1. MnPd$_{9}$Ti$_{2}$ (P4/mmm), substitutional Re impurity at the Mn site, 1 in 4: r²SCAN D(E) averaged from about 0.4 eV below to about 0.4 eV above E$_{F}$ 0.378 states/eV per atom, near-E$_{F}$ spin polarization 12.98 %, net spin magnetization integrated over the cell 14.47 μ_B, maximum local spin moment 4.397 μ_B